Calculated properties

At the DFT-r2SCAN level, Ca2NiAl4Si2 (space group I4/mmm) shows a net magnetization of 0.00 μ_B/atom.

At the DFT-r2SCAN level, the (010) surface of La$_{2}$YB$_{3}$O$_{9}$ (space group C2/c) shows a surface energy per unit area of 0.76 J/m2.